Ta2MoSi6(001) (C222), 6.5 Å slab | DFT-PBEsol | mean density of states in a window of roughly ±0.2 eV centred on EF: 0.829 states/eV per atom
FeCl2 (iron(II) chloride) (P42/mnm) | DFT-PBE (remark: not the ground state) | DOS spin polarization near EF: -100 % | largest local spin magnetic moment μ_spin: 3.440 Bohr magnetons; vs observed: FeCl2 (R-3m): ordered moment = 4.2 μB (for Fe, 4.2 K)
SiC (silicon carbide) (R-3m), P_Si center, 1 in every 14 substituted | GFN1-xTB (tight binding) | calculated largest energy gap near the Fermi level: 0.925 eV | calculated E_gap (HOMO-LUMO): 0.000 eV; vs observed: undoped SiC (phase not stated): band gap = 3.0 eV (indirect)
B1 lanthanum arsenide | PBE+D3(BJ) | mean density of states in a window of roughly ±0.4 eV centred on EF: 0.160 states/eV per atom
NbMoS2Se2 (P-6m2) | optB88-vdW (remark: doubtful) | mean density of states in a window of roughly ±0.4 eV centred on EF: 0.429 states/eV per atom
alpha-cristobalite silicon dioxide(001), 6.8 Å slab | DFT (LDA) | ionisation energy: 8.17 eV; vs observed: SiO2 (amorphous): ionisation energy = 9.4 eV
WSiO4 (I-4m2) | DFT-PBE | unit-cell parameter a: 6.312 Å | unit-cell parameter c: 5.297 Å
ordered Hf0.5Ti0.5O2(100) (I-4m2), 7.8 Å slab | DFT-PBE | E_surf: 0.64 J m-2
Ti4NbRu5 (P4/m) | r²SCAN+rVV10 (remark: doubtful: it includes the strain energy of another functional's geometry) | enthalpy of formation: -0.73 eV per atom
Sc3In2GaN6 (C2/m) | DFT-PBEsol (remark: doubtful: it includes the strain energy of another functional's geometry) | excess enthalpy over a mechanical mixture of P4/mmm ScGaN2 and P4/mmm ScInN2: 2.977 meV/atom
hexagonal titanium diboride, V_Ti (q = 0) center, B-rich limit, 24-atom supercell | DFT-PBE (remark: doubtful: it includes the strain energy of another functional's geometry) | formation energy: 2.35 eV
ordered Ge1.5Si1.5N4 (R3), C_N center (next to 3 Si), 1 in every 16 substituted | HSE06@PBE (remark: doubtful) | calculated largest energy gap near the Fermi level: 2.220 eV
ScAlO3 (R-3) | rigid-ion Morse (force field) | elastic stiffness coefficient c44: 102.7 GPa | Poisson's ratio (Voigt–Reuss–Hill average): 0.309 | polycrystalline longitudinal sound velocity: 9.742 km s⁻¹ | transverse wave speed cT in a polycrystalline solid: 5.123 km s⁻¹ | θD^el: 790.6 K; vs observed: ScAlO3 (Pnma): longitudinal speed of sound = 9.25 km/s (polycrystal, bulk density 4.15 g/cm3); ScAlO3 (perovskite, Pnma): transverse speed of sound = 5.72 km/s (isotropic aggregate value)
NbSiC2 (P63mc) | DFT-PBEsol | mean density of states in a window of roughly ±0.4 eV centred on EF: 0.396 states/eV per atom
ReO3-type scandium trifluoride | vdW-DF-cx | calculated largest energy gap near the Fermi level: 6.143 eV | calculated E_gap (HOMO-LUMO): 6.143 eV
In3P2As (I4/mmm), Al_In center (next to 1 As and 5 P), 1 in every 15 substituted | DFT-r2SCAN | unit-cell parameter a: 3.919 Å | unit-cell parameter c: 16.58 Å | average bond length at the dopant site (6 nearest neighbors): 2.622 Å | relative change in volume per atom: -1.362 %